At the optPBE-vdW level, Sc₅InN₆ in No. 10 shows a heat of formation of -1.69 eV/atom. At the hybrid DFT (HSE06) level, rocksalt indium(III) nitride in No. 225 (-1% [111] uniaxial strain) shows a unit-cell edge length a of 4.630 Å, a D_calc of 8.623 g/cm^3, an average nearest-neighbor distance ⟨dNN⟩ of 2.315 Å, a d_min(N–first shell) of 2.315 Å, a first-shell N bond distance (max.) of 2.315 Å and an average strain perpendicular to the loading direction of 0.214 %. When unstrained InN (P63mc) is measured, the density is 6.81 g/cm³ (298 K). At the PET-MAD-S 1.6 (machine-learned potential) level, In₄P₃Sb in No. 38 (biaxial ε∥ = +1.5%, (100) plane) shows an E_strained − E_unstrained of 4.165 meV/atom and an average in-plane normal stress (+ tensile, − compressive) of 1.576 GPa. At the HSE06+D3(BJ) level, ZrPt₃S₄Se₄ in No. 156 shows a reciprocal of the direction-averaged inverse hole effective mass of 0.538 m₀.